Computed values

KLiS(1 0 0) surface [No. 129], 17.1 Å film by TM => valence band maximum below the vacuum level 4.14 eV
MgLa2Cu2(1 0 1) surface [No. 127], 5.2 Å film by HSE => E_vac − E_F 2.64 eV